First-principles data

Task: estimate the HSE06-D3(BJ)//r²SCAN+rVV10 with a ωB97M-V cluster correction result for the etch step (*N)2(*NH)Si(CH3) + HF(g) + H2O(g) → (*N)2(*NH)SiF + CH4(g) + H2O(g) (HF replacing CH3, with H2O as the proton's relay) on β-Si$_3$N$_4$(0001) with NH$_2$ and NH coverages of 6.0 and 6.0 nm⁻² (simulation cell of 1.50 nm²) (remark: r2SCAN+rVV10 missed its lab check on barriers; a proton is already shared or passed in the adsorbed state).
Answer: activation energy from the adsorbed state 2.28 eV

Q: What does rev-vdW-DF2//r²SCAN+rVV10 give for the etch step (*Ge)(*GeH)2GeH + HCl(g) → (*GeH)2GeHCl + *GeH (HCl breaking the Ge-Ge back bond) on H-Ge(110) surface with each top Ge atom singly terminated (simulation cell of 1.36 nm²) (remark: r2SCAN+rVV10 missed its lab check on barriers)?
A: The activation energy from the adsorbed state is 1.79 eV, the energy of the transition state with respect to the infinitely separated reactants is 1.64 eV, the reverse barrier is 1.74 eV and the largest energy rise from any state to a later one on the reaction profile (overall barrier) is 1.79 eV.

Q: What does ωB97M-V//r²SCAN+rVV10 give for the reaction O-Co(C5H5)* + MeOH → O-Co(OMe)* + CpH (co-reactant's ligand exchange; following O-H* + CoCp2 → O-Co(C5H5)* + CpH; the grafted Co is bonded to one O and one OH of the surface) on low-cristobalite SiO$_2$(101) with 4.9 single silanol groups per square nanometre (A = 1.63 nm² per surface cell) (remark: r2SCAN+rVV10 missed its lab check on barriers; a spin crossing wasn't calculated; its electronic state is in doubt; the reference surface isn't in its lowest form; the reference surface relaxed to a lower form)?
A: The activation energy from the adsorbed state is 0.91 eV and the overall reaction barrier, maximum energy rise from any state to a subsequent state, including product desorption is 1.18 eV.

Q: What does HSE06-D3(BJ)//r²SCAN+rVV10 with a CCSD(T) cluster correction give for the reaction GeCl3* + H* → GeCl2* + HCl(g) (elimination from an adsorbed fragment; the group's Cl leaves with the other site's H) at two bonded surface atoms (Si-GeCl3 and Si-H) on otherwise H-covered Si(110) (1.25 nm² cell) (remark: not checked against measurements; the saddle may be that of another motion)?
A: The reaction barrier is 2.66 eV and the ΔE‡_rev (adsorbed products → TS) is 0.54 eV.

Task: estimate the HSE06-D3(BJ)//r²SCAN+rVV10 with a ωB97M-V cluster correction result for the etch step (*Ge)(*Si)(*SiF)GeF + HF(g) → (*Si)(*SiF)GeF2 + *GeH (HF breaking the Ge-Ge back bond) on Si0.5Ge0.5(100)-(2×1), with one F on each dimer atom (at the Ge that starts bonded to F at 1.75, Si at 2.40, Si at 2.47 and Ge at 2.43 Å, whose 2.43 Å bond breaks, 1.22 nm² cell) (remark: r2SCAN+rVV10 missed its lab check on barriers; one random arrangement of the alloy).
Answer: activation energy from the adsorbed state 1.96 eV, energy of the transition state with respect to the infinitely separated reactants 1.47 eV and reverse barrier 1.17 eV

Task: estimate the RPBE//r²SCAN+rVV10 result for the reaction O-H* + SiH3(NiPr2) → O-SiH3* + HNiPr2 (first ligand exchange) on hydroxylated α-Al$_2$O$_3$(0001) with 5.1 terminal OH and 5.1 bridging OH per nm² (A = 1.37 nm² per surface cell) (remark: r2SCAN+rVV10 missed its lab check on barriers).
Answer: activation energy from the adsorbed state 0.77 eV, E$_{TS}$ − E(separated reactants) 1.13 eV, ΔE‡_rev (adsorbed products) 1.27 eV and overall reaction barrier, maximum energy rise from any state to a subsequent state, including product desorption 1.13 eV